First-principles data

| formula | system | theory | remark | result |
|---|---|---|---|---|
| InGaZnO4 (amorphous, 6.9 surface OH per nm²) | Si atom (in Cl4HOSi2; bonded to O, Cl and Si, and to O of the surface) of the adsorbed product of the step O-Si(SiCl3)Cl2* + H2O → O-Si(SiCl3)Cl(OH)* + HCl (earlier: Si2Cl6 binds at O-H and loses Cl as HCl; SiCl3 = trichlorosilyl), adsorbed at an areal density of 0.86/nm² | PBEsol ΔSCF on r²SCAN+rVV10 geometries | not checked against measurements; one small patch, and a learned potential made the glass; the surface is metastable, as it has a lower form; the product may have lower forms | core-level Si 2p3/2 binding-energy shift (relative to Si bonded to 3 Cl and Si in gaseous Si2Cl6) -2.48 eV |
| SiO2 (amorphous, 4.1 surface OH per nm²) | Si atom (in Cl2HOSi; bonded to O and 2 Cl, and to O of the surface) of the adsorbed product of the step O-SiCl3* + H2O → O-SiCl2(OH)* + HCl (earlier: SiCl4 binds at O-H and loses Cl as HCl), adsorbed at an areal density of 0.69/nm² | r²SCAN ΔSCF on r²SCAN+rVV10 geometries | not checked against measurements; one small patch, and a learned potential made the glass; the surface is metastable, as it has a lower form; the product may have lower forms | core-level Si 2p3/2 binding-energy shift (relative to Si bonded to 4 Cl in gaseous SiCl4) -1.11 eV; initial-state part of the Si 2p3/2 shift (relative to Si bonded to 4 Cl in gaseous SiCl4) -0.87 eV; final-state (screening) part of the Si 2p3/2 shift (relative to Si bonded to 4 Cl in gaseous SiCl4) -0.24 eV |